Formula & Symmetry & Method & Result \\
\hline
Ga2Ca3Si3O12 garnet & - & DFT-r2SCAN & formation energy -3.00 eV atom⁻¹ \\
Mo2WS6 & Cm & r2SCAN+D4 & formation energy -0.97 eV atom⁻¹ \\
BeNbH & Cmcm & DFT-r2SCAN & magnetic moment 0.00 Bohr magnetons per atom \\
stannous bromide & Pnna & r2SCAN+rVV10 with independent particles and HSE06's gap & optical absorption coefficient α at 589 nm 0.00 per μm \\